Computed values

At the rVV10 level, Sn3TaS5Te3 in Pm shows a mean density of states in a window of roughly ±0.4 eV centred on E_F of 0.305 states/eV per atom, an isotropic shear modulus μ (Hill approximation) of 13.31 GPa, a Young's modulus E in the Hill approximation of 34.51 GPa, a max. Γ phonon freq. (computed cell) of 359.6 cm-1 and a ν_VRH of 0.297.
At the rev-vdW-DF2 level, AlAgSeTe in Cc shows a calculated band gap of 0.99 eV.
At the HSE level, CGe2Si5 in I-42m (+1.5% [110]/[001] shear strain) shows a calculated smallest valence-to-conduction band gap at the same k-point of 0.836 eV, a strain energy per atom of 1.211 meV per atom and a shear stress τ of 1.468 GPa.
At the r²SCAN level, GdSeF in P4/nmm (remark: without LO-TO splitting) shows a maximum zone-center phonon frequency (no LO-TO splitting) of 311 cm-1.